{"formula": "platinum silicide", "sg": "Pnma, orthorhombic", "case": "unsupported (010) film with a thickness of 1.08 nm, made, 6-layer slab at 300 K, current in the [100] direction", "xc": "PBEsol on rescaled r²SCAN geometries", "remark": "not checked against measurements", "width-normalized ballistic conductance [G₀/nm]": 5.77, "ballistic Landauer conductance per cross-sectional area G/A [×10¹⁵ S/m²]": 0.415, "area-normalized ballistic conductance relative to bulk": 0.922, "(σ/τ)/(σ/τ)_bulk at equal constant τ": 0.550}
{"formula": "elementary step WOCl* + * → WO* + Cl* on tetragonal WSi2(112) with Si termination", "xc": "harmonic transition-state theory on rev-vdW-DF2", "remark": "this method missed its lab check on barriers", "decadic logarithm of the forward rate coefficient in s⁻¹ at 200 °C": 6.5, "decadic logarithm of the forward rate coefficient in s⁻¹ at 300 °C": 7.5, "decadic logarithm of the forward rate coefficient in s⁻¹ at 400 °C": 8.2, "base-10 logarithm of the per-site reverse rate constant in s⁻¹ at 300 °C and unit coverages": 7.7}
{"formula": "gaseous ScCl2(NEtMe)", "case": "name: dichloro(ethylmethylamido)scandium", "xc": "ωB97X-D3(BJ)", "charge on the Sc atom from Hirshfeld population analysis (HPA) [e]": 0.67, "Hirshfeld net atomic charge on each chlorine [e]": -0.28, "Hirshfeld fragment charge q(NEtMe) [e]": -0.11}
{"formula": "the gas-phase dissociation Cd(OH) → Cd + OH", "xc": "ωB97M-V//ωB97X-D3(BJ)", "remark": "not checked against measurements", "BDE(0 K) [eV]": 1.41}
{"formula": "Si(111), with one CH3 on each top Si atom", "case": "etch step (*Si)3Si(CH3) + HF(g) + H2O(g) → (*Si)2SiF(CH3) + *SiH + H2O(g) (HF breaking the Si-Si back bond, with H2O as the proton's relay), 1.15 nm² cell", "xc": "transition-state theory on r²SCAN+rVV10", "remark": "this method missed its lab check on barriers", "log₁₀[k(25 °C)/s⁻¹] for reaction from the adsorbed complex": -38.9, "log₁₀[k(250 °C)/s⁻¹] for reaction from the adsorbed complex": -18.2, "log₁₀[k(600 °C)/s⁻¹] for reaction from the adsorbed complex": -7.2}
{"formula": "Al(C2H5)2(CH3O)(ads) → Al(C2H5)(CH3O)(ads) + C2H5(ads) on Al3Ta(110) with Al termination", "xc": "optB88-vdW//rev-vdW-DF2", "remark": "this method puts whole depositions too far uphill", "reaction energy relative to isolated adsorbed species, without coadsorbate interactions [eV]": 0.16}
{"formula": "clean Cu(111) surface", "case": "reaction Hf(NMe2)4 → Hf(NMe2)3* + NMe2* (Hf(NMe2)4 = tetrakis(dimethylamido)hafnium) at a full inhibitor layer of CF3COOH (bound by CF3COOH → C2O2F3* + ½ H2; 6.1 per nm²), lateral cell area 1.48 nm², under 10 Pa of gas", "xc": "transition-state theory on rev-vdW-DF2//r²SCAN+rVV10", "remark": "not checked against measurements; a lower path may exist; from a constrained structure, not a true saddle; the adsorbed precursor is ionized, so this holds only at about one per cell; the final products' energy is unknown; the inhibitors move aside, over an unknown barrier; with estimated vibrations", "log10 of the net rate per site in s⁻¹ at 150 °C, for this reaction in the absence of competing ones": -56.9, "log10 of the net rate per site in s⁻¹ at 250 °C, for this reaction in the absence of competing ones": -47.0, "log10 of the net rate per site in s⁻¹ at 350 °C, for this reaction in the absence of competing ones": -40.3}
{"formula": "reaction EtCpH* → (EtCp)* + H* on Al-terminated RuAl(100)", "case": "EtCpH: 1-ethylcyclopentadiene", "xc": "RPBE//rev-vdW-DF2", "forward barrier Ea,fwd, referenced to the adsorbed reactant [eV]": 0.53, "ETS − E(gas-phase reactant) [eV]": 0.23}
{"formula": "amorphous Si3N4 (NH2: 4.3 nm⁻², NH: 4.3 nm⁻²)", "case": "surface Si atom (bonded to 4 N; 3.6 Å below the adsorbate-free surface's top heavy atom) beside intact adsorbed BuNH2, coverage 0.86 × 10¹⁴ cm⁻²", "xc": "r²SCAN ΔSCF on r²SCAN+rVV10 geometries", "remark": "its lab check passed, but had no case like this; one small patch, and a learned potential made the glass; the surface is metastable, as it has a lower form; a bond of the surface opens", "Si 2p3/2 binding energy (referenced to the vacuum level of the adsorbate-free surface, calibrated to one measured line) [eV]": 105.39, "Si 2p3/2 binding energy shift relative to the substrate peak [eV]": 0.16, "initial-state part of BE(Si 2p3/2) − BE(substrate Si 2p3/2) [eV]": 0.19, "relaxation contribution to the Si 2p3/2 chemical shift with respect to the substrate peak [eV]": -0.03}
{"formula": "free-standing (0001) film of 6 cation layers cut from layered hexagonal (P63/mmc) ZnO", "case": "3.4 x 3.4 x 4.4 Å reference cell for hkl, uncovered surfaces", "xc": "r²SCAN+rVV10", "remark": "this method missed its lab check", "expansion (+) or contraction (−) of the 1–2 cation layer spacing relative to bulk (numbering starts at the outermost layer, both faces averaged) [%]": -2.2, "expansion (+) or contraction (−) of the 2–3 cation layer spacing relative to bulk (numbering starts at the outermost layer, both faces averaged) [%]": 0.4, "expansion (+) or contraction (−) of the 3–4 cation layer spacing relative to bulk (numbering starts at the outermost layer, both faces averaged) [%]": -0.2}
{"formula": "gaseous Ga(NEt2)2⁺", "case": "singlet, cation of: bis(diethylamido)gallium", "xc": "ωB97X-D3(BJ)", "E_ZPE [eV]": 7.614}
{"formula": "amorphous multicomponent oxide with In, Ga and Zn cations in a mole ratio of 4:2:3", "case": "Zn atom (bonded to 4 O; 2.35 Å from the defect) at interstitial H (charge +1; as a hydroxyl; nearest metals Zn at 2.3 Å, Zn at 2.6 Å, Zn at 2.7 Å, In at 2.8 Å and In at 2.8 Å)", "xc": "LAK on r²SCAN geometries", "remark": "such values missed their lab check; a learned potential made the glass", "⁶⁷Zn quadrupole coupling constant (C_Q) [MHz]": -13.7}